Task: estimate the OFR2 result for In5GaP4As2 in P1 (remark: doubtful: it includes the strain energy of another functional's geometry).
Answer: mixing energy relative to Ga3P2As and In3P2As in the C222 structure 10.29 meV/atom